When cubic ReO3 (Pm-3m) is calculated with AM05, the Fermi-surface average of vF is 8.870 10⁵ m/s. When B2 PdCu (+3% biaxial strain parallel to (110)) is calculated with r2SCAN meta-GGA, the Fermi-surface average of vF is 4.438 10⁵ m/s, the direction-averaged Drude plasma frequency is 5.878 eV, the ρ0λ averaged over transport directions is 10.37 10⁻¹⁶ Ω m², the E(ε) − E(0) is 18.56 meV per atom and the direction-averaged in-plane stress σip (positive for tension) is 6.952 GPa.